* trigonal SrMg2Bi2 (10-11)/trigonal CaMg2Sb2 (10-11) heterojunction: r²SCAN+rVV10 with HSE06 band edges valence-band edge of SrMg2Bi2 above that of CaMg2Sb2 0.548 eV, conduction-band edge of SrMg2Bi2 above that of CaMg2Sb2 -0.0622 eV
* Ruddlesden-Popper Ca3Ti2O7 (100)/monoclinic As2Te3 (001) heterojunction: r²SCAN+rVV10 with HSE06 band edges valence-band edge of Ca3Ti2O7 above that of As2Te3 -2.31 eV, conduction-band edge of Ca3Ti2O7 above that of As2Te3 1.05 eV
* orthorhombic Sr3P4 (100)/cubic BaSnO3 (100) heterojunction: r²SCAN+rVV10 with HSE06 band edges valence-band edge of Sr3P4 above that of BaSnO3 2.57 eV, conduction-band edge of Sr3P4 above that of BaSnO3 1.49 eV
* tetragonal SnO2 (100)/cubic AgSbF6 (100) heterojunction: r²SCAN+rVV10 with HSE06 band edges valence-band edge of SnO2 above that of AgSbF6 -1.18 eV, conduction-band edge of SnO2 above that of AgSbF6 -1.66 eV
* tetragonal Ba4Sb2O (001)/trigonal La2O3 (01-11) heterojunction: r²SCAN+rVV10 with HSE06 band edges valence-band edge of Ba4Sb2O above that of La2O3 3.09 eV, conduction-band edge of Ba4Sb2O above that of La2O3 -1.23 eV
* rhombohedral AlF3 (10-14)/cubic RbBr (100) heterojunction, lattice match 4: r²SCAN+rVV10 with HSE06 band edges valence-band edge of AlF3 above that of RbBr -4.53 eV, conduction-band edge of AlF3 above that of RbBr 0.855 eV
* mullite-type Bi2Al4O9 (001)/tetragonal BaTiO3 (100) heterojunction, lattice match 2: r²SCAN+rVV10 with HSE06 band edges valence-band edge of Bi2Al4O9 above that of BaTiO3 0.189 eV, conduction-band edge of Bi2Al4O9 above that of BaTiO3 0.764 eV
* orthorhombic ScAlN2 (010) [wurtzite (10-10)]/cubic BaSnO3 (110) heterojunction: r²SCAN+rVV10 with HSE06 band edges valence-band edge of ScAlN2 above that of BaSnO3 1.97 eV, conduction-band edge of ScAlN2 above that of BaSnO3 3.60 eV